Calculated properties

1. trigonal ZnCd2Cl6 (space group P-3m1, trigonal), uniaxial strain ∥ [11-20]: +3%: r²SCAN+D3(BJ) electron band mass 0.38 m₀
2. PbZrO3 (space group P4mm): DFT-LDA electron band mass 0.31 m₀
3. tetragonal GaSc2YN4 (space group I4/mmm, tetragonal): GGA-PBE electron band mass 0.29 m₀
4. monoclinic Sc4YN5 (space group C2/m, monoclinic): r²SCAN (remark: doubtful) electron band mass 0.23 m₀
5. ilmenite cadmium metastannate: RPBE electron band mass 0.18 m₀
6. hexagonal NbNaSe2 (space group P63/mmc, hexagonal): GGA-PBEsol electron band mass 0.49 m₀
7. rhombohedral Hf8O13 (space group R-3, rhombohedral), biaxially strained by +1.6% in the (10-10) plane: GGA-PBEsol (remark: doubtful) electron band mass 0.48 m₀
8. monoclinic ordered Ga0.5Al0.5N (space group Cm, monoclinic), biaxially strained by +2.4% in the (001) plane: GGA-PBE electron band mass 0.22 m₀
9. tetragonal VBi2PO8 (space group I-4, tetragonal): GGA-PBEsol electron band mass 2.15 m₀
10. cubic ordered Si0.625Ge0.375 (space group P-43m, cubic), biaxially strained by -2.4% in the (111) plane: GGA-PBE (remark: doubtful: the gap is so narrow that the bands may be inverted) electron band mass 0.32 m₀
11. Sr2MgWO6 (space group I4/m), +0.8% uniaxial strain along [001]: GGA-PBEsol electron band mass 1.18 m₀
12. monoclinic WSnO5 (space group Pm, monoclinic): GGA-PBEsol (remark: doubtful) electron band mass 0.45 m₀
13. tetragonal ordered PbS0.4Se0.4Te0.2 (space group I-4m2, tetragonal): r²SCAN electron band mass 0.58 m₀
14. monoclinic ordered Sn0.5Ge0.5Si2N4 (space group Pm, monoclinic), +3% biaxial strain in (001), no Poisson relaxation: GFN1-xTB (tight binding) electron band mass 1.16 m₀
15. rhombohedral ordered Mg0.5Zn0.5Se (space group R-3m, rhombohedral), uniaxial strain ∥ [0001]: +2%: r²SCAN electron band mass 0.24 m₀
16. HgBr (space group I4/mmm), +2.25% shear strain between [110] and [001]: rev-vdW-DF2 electron band mass 0.32 m₀